Simulation summary

rVV10 run on ordered SbSeBr0.5Cl0.5 [No. 8] finished: volume = 29.7 Å^3/atom